Calculated properties

Formula	Functional	Remark	Intrinsic carrier density at 600 K [cm⁻³]	Intrinsic carrier density at 900 K [cm⁻³]
2H-molybdenum sulfoselenide	r²SCAN with spin–orbit coupling	The undoped crystal's own electrons and holes change the coefficient by 10 μV/K or more up to 10¹⁸ per cm³ at 900 K, and the second set's often at heavier doping and lower temperature too. Those values hang on the gap, and on giving electrons and holes the same relaxation time. r2SCAN usually makes a gap too narrow. HSE06 gives these bands a gap of 1.35 eV	1.4e+16	5.8e+17